First-principles data

Compound	Case	Theory	Shortest adsorbate–surface H–Hf distance [Å]	Minimum H-bond length, surface O-H···N (H···acceptor distance) [Å]	Largest change in d(N–H) from the free to the adsorbed molecule [Å]
SiMe3(NHSiMe3) adsorbed on hydroxylated monoclinic HfO2(001), with 7.6 bridging OH per nm²	0.95 intact molecules per nm²	r2SCAN+rVV10	2.75	1.95	0.014